Calculated properties

Mg6La4CuAg (Fmm2); r²SCAN (remark: without LO-TO splitting); highest zone-center phonon: 260 cm⁻¹
Mg₃AsCl₃ (Pm3̄m, #221); PET-OMAD-S (machine-learned potential) (remark: without LO-TO splitting); highest zone-center phonon: 302 cm⁻¹
Ti₃Ir₂Ga₃ intermetallic (P6̄2m, #189); GGA-PBEsol (remark: without LO-TO splitting); highest zone-center phonon: 313 cm⁻¹
thallium bismuth antimonide (Tl₄BiSb₃) (I4/mmm, #139); rVV10 (remark: without LO-TO splitting); highest zone-center phonon: 83 cm⁻¹